{"formula": "Cs3RhH6", "sg": "Fm-3m", "xc": "HSE", "theoretical band gap Eg [eV]": 4.3}
{"formula": "KCoMnS3", "sg": "P2_1/m", "xc": "HSE", "theoretical band gap Eg [eV]": 0.6}
{"formula": "AgNb4O9(AsO4)", "sg": "Cmcm", "xc": "HSE", "theoretical band gap Eg [eV]": 3.9}
{"formula": "Sr12Ag6Al", "sg": "Im-3", "xc": "r²SCAN", "theoretical band gap Eg [eV]": 0.0}
{"formula": "Sr2YGaTe5", "sg": "Cmc2_1", "xc": "HSE", "theoretical band gap Eg [eV]": 1.2}
{"formula": "Gd3Mg3CuIn2", "sg": "P-62m", "xc": "r²SCAN", "theoretical band gap Eg [eV]": 0.0}
{"formula": "Ca2PbBr6", "sg": "C2/m", "xc": "r2SCAN+rVV10", "theoretical band gap Eg [eV]": 3.8}
{"formula": "FrNO2", "sg": "P3_121", "xc": "r²SCAN", "theoretical band gap Eg [eV]": 2.8}
{"formula": "Pd4Al", "sg": "P2_13", "xc": "r²SCAN", "theoretical band gap Eg [eV]": 0.0}
{"formula": "KTl3In2I6", "sg": "C2/m", "xc": "HSE", "theoretical band gap Eg [eV]": 2.4}
{"formula": "SmMnSbO", "sg": "P4/nmm", "xc": "HSE", "remark": "4f levels left out", "theoretical band gap Eg [eV]": 1.0}
{"formula": "BaPa(PO4)2", "sg": "C2/c", "xc": "HSE", "theoretical band gap Eg [eV]": 3.4}
{"formula": "Sr4Pt3Ag", "sg": "Pmm2", "xc": "r²SCAN", "theoretical band gap Eg [eV]": 0.0}
{"formula": "La8O8Te3Se", "sg": "P4/mmm", "xc": "HSE", "theoretical band gap Eg [eV]": 2.7}
{"formula": "Ba2PdPtO6", "sg": "P-3m1", "xc": "HSE", "theoretical band gap Eg [eV]": 2.9}
{"formula": "GdAgSe2", "sg": "I4_1md", "xc": "HSE", "theoretical band gap Eg [eV]": 1.4}
{"formula": "ZrSe2S", "sg": "P2_1/m", "xc": "HSE", "theoretical band gap Eg [eV]": 1.3}
{"formula": "C15H14BrNO2", "sg": "P-1", "xc": "HSE", "theoretical band gap Eg [eV]": 4.1}
{"formula": "VHBrCl6", "sg": "P1", "xc": "HSE", "theoretical band gap Eg [eV]": 2.3}
{"formula": "LaTa7O19", "sg": "P-6c2", "xc": "HSE", "theoretical band gap Eg [eV]": 4.7}
{"formula": "SrCeSiO5", "sg": "C2/c", "xc": "HSE", "theoretical band gap Eg [eV]": 4.2}
{"formula": "Pb6SeS5", "sg": "C2/m", "xc": "HSE", "theoretical band gap Eg [eV]": 0.8}
{"formula": "TlC3H2Se", "sg": "P-1", "xc": "HSE", "theoretical band gap Eg [eV]": 2.1}
{"formula": "Ho2Te3", "sg": "Fddd", "xc": "HSE", "remark": "4f levels left out", "theoretical band gap Eg [eV]": 1.1}
{"formula": "Ba6Te3SeS2", "sg": "C2/m", "xc": "r2SCAN+rVV10", "theoretical band gap Eg [eV]": 1.9}
{"formula": "C6H4N2O4", "sg": "P2_1/c", "xc": "r2SCAN+rVV10", "theoretical band gap Eg [eV]": 2.7}
{"formula": "CsRbSnS3", "sg": "C2/m", "xc": "r2SCAN+rVV10", "theoretical band gap Eg [eV]": 2.8}
{"formula": "SrFe(PO4)2", "sg": "P-1", "xc": "HSE", "theoretical band gap Eg [eV]": 1.3}
{"formula": "KS3", "sg": "P2_1/c", "xc": "HSE", "theoretical band gap Eg [eV]": 2.6}
{"formula": "SrCrO3", "sg": "P2_1/m", "xc": "HSE", "theoretical band gap Eg [eV]": 1.9}
{"formula": "C14H14N4O3S", "sg": "P2_1", "xc": "HSE", "theoretical band gap Eg [eV]": 3.7}
{"formula": "Li3FeRhO5", "sg": "P-1", "xc": "HSE", "theoretical band gap Eg [eV]": 1.8}